Computed values

1. sinoite (disilicon dinitride oxide), element: O, hole: whole: r2SCAN, with a whole hole first inflection of the O K edge with a whole hole 536.0 eV, first peak of the O K edge with a whole hole 536.5 eV, cross-section at the first peak of the O K edge with a whole hole 1.648 Mb, tallest peak of the O K edge with a whole hole 536.5 eV
2. BaS$_{2}$O$_{6}$F$_{2}$ (P$\bar{3}$m1, trigonal), element: O, hole: whole: r2SCAN, with a whole hole first inflection of the O K edge with a whole hole 534.7 eV, first peak of the O K edge with a whole hole 535.2 eV, cross-section at the first peak of the O K edge with a whole hole 1.709 Mb, tallest peak of the O K edge with a whole hole 535.2 eV